Crystal	System	Functional	Remark	Result
interstitial O at the coincidence interface of Al3Sc(111) with Si-terminated 3C-SiC(111)	one solute atom per 1.16 nm², matched at 4:13 surface cells, rotated by 13.9°, SiC strained by 4.1% and 4.1%	DFT (PBEsol)	not checked against measurements; an idealized interface, with no sites tried inside the SiC	most negative segregation energy from an interstitial site in bulk Al3Sc (negative if segregation is favoured) -1.32 eV
interstitial O at the Σ11 (113)[1-10] symmetric tilt grain boundary in L12 Al3Sc	most stable interstitial site, one solute atom per 1.11 nm²	r2SCAN meta-GGA	not checked against measurements	segregation energy relative to an interstitial site in bulk Al3Sc (negative = favourable) -1.13 eV
F_i at the Al3Sc(111)/TiN(111) CSL interface (N-terminated TiN)	one solute atom per 0.87 nm², matched at 1:4 surface cells, rotated by 0°, TiN strained by -3.4% and -3.4%	DFT (PBEsol)	not checked against measurements; an idealized interface, with no sites tried inside the TiN	most negative segregation energy from an interstitial site in bulk Al3Sc (negative if segregation is favoured) -1.02 eV
interstitial N at the metastable form of the coincidence interface of Al3Sc(111) with N-terminated wurtzite AlN(000-1)	one solute atom per 1.16 nm², matched at 4:13 surface cells, rotated by 13.9°, AlN strained by 3.2% and 3.2%	RPBE	not checked against measurements; an idealized interface, with no sites tried inside the AlN; the clean interface may be only metastable	most negative segregation energy from an interstitial site in bulk Al3Sc (negative if segregation is favoured) -1.83 eV
interstitial B at the coincidence interface of Al3Sc(111) with Ta-terminated WC-type TaN(0001)	one solute atom per 0.87 nm², matched at 1:4 surface cells, rotated by 0°, TaN strained by -1.6% and -1.6%	r2SCAN meta-GGA	not checked against measurements; an idealized interface, with no sites tried inside the TaN	most negative segregation energy from an interstitial site in bulk Al3Sc (negative if segregation is favoured) -0.92 eV
interstitial F at the coincidence interface of Al3Sc(111) with Ru(0001)	one solute atom per 0.87 nm², matched at 3:13 surface cells, rotated by 16.1°, Ru strained by 2.7% and 2.7%	RPBE	not checked against measurements; an idealized interface, with no sites tried inside the Ru	most negative segregation energy from an interstitial site in bulk Al3Sc (negative if segregation is favoured) -0.78 eV
interstitial O at the coincidence interface of Al3Sc(111) with two sheets of graphene	most stable interstitial site, one solute atom per 0.87 nm², matched at 3:16 surface cells, rotated by 30°, graphene strained by 1.8% and 1.8%	r2SCAN+rVV10	not checked against measurements; an idealized interface, with no sites tried inside the graphene	segregation energy relative to an interstitial site in bulk Al3Sc (negative = favourable) -1.64 eV